CaCdGe (space group No. 129); PET-MAD-S 1.6 (machine-learned potential); volume: 23.5 A^3/atom
Lu3LiAl2 (space group No. 123); PET-MAD-S 1.6 (machine-learned potential); volume: 22.1 A^3/atom